Simulation summary

Crystal & System & Method & Remark & C_Q(¹⁷O) [MHz] \\
\hline
amorphous InGaZnO4 of low density (5.53 g/cm³) & O atom (bonded to 1 In, 1 Ga and 2 Zn; 2.70 Å from the defect) at an O vacancy holding one H (charge -1; as H on metal; the missing O was bonded to 2 In, 1 Ga and 1 Zn; nearest metals Zn at 1.6 Å, In at 2.0 Å, In at 2.7 Å, Ga at 3.3 Å and Zn at 3.4 Å) & LAK on r²SCAN geometries & such values missed their lab check; a learned potential made the glass; metals trap two of the electrons, and in HSE06 such forms are almost never as stable as charge +1; includes a lasting rearrangement of the glass & -3.70 \\